Simulation summary

O_Se in the top Se plane paired with the nearest-site O_Se in the bottom plane of free-standing ML 2H-WSe$_{2}$ by rev-vdW-DF2 (remark: a lower bound, as the guest's own compounds aren't counted; not checked against measurements) -> formation energy at q = 0 under tungsten-rich conditions with O$_{2}$ gas as the oxygen source -5.34 eV, formation energy at q = 0 under selenium-rich conditions with O$_{2}$ gas as the oxygen source -3.86 eV
in-layer S_int in 2H-MoS$_{2}$ (free-standing monolayer, ε$_{xx}$ = ε$_{yy}$ = −2%) by rev-vdW-DF2 (remark: the same atoms are lower as another defect; not checked against measurements) -> formation energy of the neutral defect relative to α-S 7.07 eV, formation energy of the neutral defect under Mo-rich conditions 8.39 eV, formation energy of the neutral defect under S-rich conditions 7.07 eV
Mo-site Zr in free-standing 2H-MoSe$_{2}$ single layer by r²SCAN+rVV10 (remark: not checked against measurements) -> E$_{f}$(q = 0), μ_Zr = μ(hcp Zr), μ_Mo = μ(bcc Mo) -0.76 eV
interstitial C inside the layer in free-standing monolayer 1T-SnS2 by HSE06 (remark: depends on the cell's size; the same atoms are lower as another defect; not checked against measurements) -> formation energy when neutral (from graphite) 3.87 eV
S interstitial inside the layer of free-standing monolayer 2H-WS$_{2}$ by rev-vdW-DF2 (remark: the same atoms are lower as another defect; not checked against measurements) -> formation energy of the neutral defect relative to α-S 6.48 eV, formation energy of the neutral defect under W-rich conditions 7.72 eV, formation energy of the neutral defect under S-rich conditions 6.48 eV
Te-site P in free-standing 2H-MoTe$_{2}$ single layer by rev-vdW-DF2 (remark: a lower bound, as the guest's own compounds aren't counted; not checked against measurements) -> ΔH$_{f}$ of the neutral defect, Mo-rich, P referenced to black P 0.29 eV, ΔH$_{f}$ of the neutral defect, Te-rich, P referenced to black P 0.56 eV
Ag substitutional at the Pt site of freestanding single-layer 1T-PtS$_{2}$ by HSE06 (remark: a hybrid suits the metal reservoir poorly; a lower bound, as the guest's own compounds aren't counted; not checked against measurements) -> formation energy at q = 0 under platinum-rich conditions with face-centered cubic silver as the Ag source 3.52 eV, formation energy at q = 0 under sulfur-rich conditions with face-centered cubic silver as the Ag source 2.09 eV
copper on the nitrogen site in freestanding monolayer h-BN by rev-vdW-DF2 (remark: a lower bound, as the guest's own compounds aren't counted; not checked against measurements) -> formation energy at q = 0 under boron-rich conditions with face-centered cubic copper as the Cu source 5.88 eV, formation energy at q = 0 under nitrogen-rich conditions with face-centered cubic copper as the Cu source 8.43 eV